According to r2SCAN+rVV10, tetragonal Ag₂ScCl₇ (space group P4/mmm, tetragonal) has a D_calc of 3.17 g/cm^3, a decomposition energy (negative if stable) of 87 meV atom⁻¹, an energy of cohesion of 3.24 eV atom⁻¹ and a N(E_F) of 0.30 per eV per atom.
At the r2SCAN level, HfTi2N4 (space group R-3m) shows a D_calc of 5.74 g/cm^3, a decomposition energy (negative if stable) of 133 meV atom⁻¹ and an energy of cohesion of 6.61 eV atom⁻¹.
At the r2SCAN+rVV10 level, monoclinic FeTe₄ (space group C2/m, monoclinic) shows a D_calc of 6.70 g/cm^3, a decomposition energy (negative if stable) of 83 meV atom⁻¹, an energy of cohesion of 2.97 eV atom⁻¹ and a N(E_F) of 0.28 per eV per atom.
According to r2SCAN+U, orthorhombic Cu₃FeRh₄O₉ (space group Cmc2₁, orthorhombic) has a D_calc of 6.84 g/cm^3 and a decomposition energy (negative if stable) of 30 meV atom⁻¹.
According to r2SCAN, hexagonal Ti₃C (space group P6₃22, hexagonal) has a D_calc of 4.47 g/cm^3, a decomposition energy (negative if stable) of 98 meV atom⁻¹, an energy of cohesion of 5.88 eV atom⁻¹ and a N(E_F) of 0.85 per eV per atom.
At the r2SCAN level, tetragonal yttrium chromate(V) (space group I4₁/amd, tetragonal) shows a D_calc of 4.31 g/cm^3, a decomposition energy (negative if stable) of -14 meV atom⁻¹ and an energy of cohesion of 6.00 eV atom⁻¹.
According to r2SCAN, trigonal Nb₂In (space group P-3m1, trigonal) has a D_calc of 8.73 g/cm^3, an energy of cohesion of 5.06 eV atom⁻¹ and a N(E_F) of 0.939 per eV per atom.
At the r2SCAN+rVV10 level, monoclinic Zn₂AlO₂(AsO₄) (space group P2/c, monoclinic) shows a D_calc of 5.29 g/cm^3, a decomposition energy (negative if stable) of 29 meV atom⁻¹ and an energy of cohesion of 4.75 eV atom⁻¹.
At the r2SCAN+rVV10 level, trigonal SnSF₂ (space group P3m1, trigonal) shows a D_calc of 4.67 g/cm^3, a decomposition energy (negative if stable) of 149 meV atom⁻¹ and an energy of cohesion of 3.83 eV atom⁻¹.
According to r2SCAN, MgTe (space group F-43m) has a D_calc of 3.73 g/cm^3, a decomposition energy (negative if stable) of -525 meV atom⁻¹ and an energy of cohesion of 3.05 eV atom⁻¹. As measured, MgTe (phase not stated) has a cohesive energy of 132 kcal/mol (four-coordinate structure). As measured, MgTe (wurtzite, P63mc) has a density of 3.85 g/cm³.
According to r2SCAN+rVV10, trigonal ZrSnW₂N₆ (space group P-3, trigonal) has a D_calc of 7.13 g/cm^3, a decomposition energy (negative if stable) of 119 meV atom⁻¹, an energy of cohesion of 6.14 eV atom⁻¹ and a N(E_F) of 0.20 per eV per atom.
At the r2SCAN level, LaF (space group P-3m1) shows a D_calc of 5.59 g/cm^3, a decomposition energy (negative if stable) of 40 meV atom⁻¹, an energy of cohesion of 5.37 eV atom⁻¹ and a N(E_F) of 0.32 per eV per atom.
At the r2SCAN+rVV10 level, rhombohedral YCr₂As₃ (space group R-3c, rhombohedral) shows a D_calc of 5.91 g/cm^3, a decomposition energy (negative if stable) of 183 meV atom⁻¹, an energy of cohesion of 4.20 eV atom⁻¹ and a N(E_F) of 0.21 per eV per atom.
According to r2SCAN, Y2Fe2O5F2 (space group I41/amd) has a D_calc of 5.17 g/cm^3, a decomposition energy (negative if stable) of 177 meV atom⁻¹ and an energy of cohesion of 5.94 eV atom⁻¹.
At the r2SCAN level, rhombohedral Tl₅Gd₃O₁₂ (space group R-3, rhombohedral) shows a D_calc of 9.17 g/cm^3, a decomposition energy (negative if stable) of 28 meV atom⁻¹ and an energy of cohesion of 4.69 eV atom⁻¹.
At the r2SCAN level, monoclinic Sr₃Cu₂O₄ (space group C2/c, monoclinic) shows a D_calc of 5.42 g/cm^3, a decomposition energy (negative if stable) of 63 meV atom⁻¹ and an energy of cohesion of 4.87 eV atom⁻¹.
At the r2SCAN+rVV10 level, ZnGaTe2I (space group C2221) shows a D_calc of 5.45 g/cm^3, a decomposition energy (negative if stable) of 2 meV atom⁻¹ and an energy of cohesion of 2.75 eV atom⁻¹.
At the r2SCAN level, tetragonal Ba₆AuScHf₂Ti₂O₁₈ (space group I4/mmm, tetragonal) shows a D_calc of 7.31 g/cm^3, a decomposition energy (negative if stable) of 11 meV atom⁻¹ and an energy of cohesion of 6.22 eV atom⁻¹.
At the r2SCAN+U level, monoclinic CuZnO₂ (space group C2/m, monoclinic) shows a D_calc of 6.72 g/cm^3 and a decomposition energy (negative if stable) of 78 meV atom⁻¹.
According to r2SCAN, trigonal Fe₆Pd (space group P-3m1, trigonal) has a D_calc of 8.26 g/cm^3, a decomposition energy (negative if stable) of 127 meV atom⁻¹, an energy of cohesion of 4.50 eV atom⁻¹ and a N(E_F) of 0.80 per eV per atom.
At the r2SCAN level, YMoAlC (space group Pbcm) shows a D_calc of 5.62 g/cm^3, a decomposition energy (negative if stable) of -2 meV atom⁻¹, an energy of cohesion of 5.71 eV atom⁻¹ and a N(E_F) of 0.24 per eV per atom.
At the r2SCAN level, W4MnSi2 (space group Cmmm) shows a D_calc of 14.46 g/cm^3, a decomposition energy (negative if stable) of 102 meV atom⁻¹, an energy of cohesion of 6.43 eV atom⁻¹ and a N(E_F) of 0.55 per eV per atom.
According to r2SCAN+rVV10, hexagonal BiCuInSe₄ (space group P6₃/mmc, hexagonal) has a D_calc of 6.69 g/cm^3, a decomposition energy (negative if stable) of 27 meV atom⁻¹, an energy of cohesion of 3.31 eV atom⁻¹ and a N(E_F) of 0.18 per eV per atom.
At the r2SCAN level, monoclinic InRhVO₆ (space group Pm, monoclinic) shows a D_calc of 5.57 g/cm^3, a decomposition energy (negative if stable) of 53 meV atom⁻¹, an energy of cohesion of 5.07 eV atom⁻¹ and a N(E_F) of 0.14 per eV per atom.
According to r2SCAN+rVV10, orthorhombic germanium(IV) sulfide (space group Pca2₁, orthorhombic) has a D_calc of 3.25 g/cm^3 and an energy of cohesion of 3.48 eV atom⁻¹. Experimentally, GeS2 (orthorhombic, Fdd2) has a density of 2.94 g/cm³ (287 K). Experimentally, GeS2 (phase not stated) has a cohesive energy of 3.63 eV per atom (heats of formation).
According to r2SCAN, InMoO3 (space group P21/c) has a D_calc of 6.28 g/cm^3, a decomposition energy (negative if stable) of 49 meV atom⁻¹, an energy of cohesion of 5.15 eV atom⁻¹ and a N(E_F) of 0.10 per eV per atom.
At the SCAN level, trigonal Na₂₆Al₂P₆Te₇ (space group P-3, trigonal) shows a D_calc of 2.59 g/cm^3.
According to r2SCAN, monoclinic ScSiBO₅ (space group P2₁/c, monoclinic) has a D_calc of 3.40 g/cm^3 and an energy of cohesion of 6.64 eV atom⁻¹.
According to r2SCAN, Cs14(Te3)(PO4)4 (space group P1) has a D_calc of 4.58 g/cm^3 and an energy of cohesion of 4.15 eV atom⁻¹.
At the r2SCAN level, monoclinic SrIr₂O₅ (space group C2/m, monoclinic) shows a D_calc of 9.67 g/cm^3, a decomposition energy (negative if stable) of 106 meV atom⁻¹, an energy of cohesion of 5.18 eV atom⁻¹ and a N(E_F) of 0.37 per eV per atom.
According to r2SCAN, orthorhombic CaZnUO₅ (space group Pmmn, orthorhombic) has a D_calc of 6.95 g/cm^3, a decomposition energy (negative if stable) of 110 meV atom⁻¹ and an energy of cohesion of 5.81 eV atom⁻¹.
At the r2SCAN+rVV10 level, orthorhombic Cs₃RbPb₂Sn₂ (space group Ibca, orthorhombic) shows a D_calc of 5.26 g/cm^3, a decomposition energy (negative if stable) of 8 meV atom⁻¹ and an energy of cohesion of 2.44 eV atom⁻¹.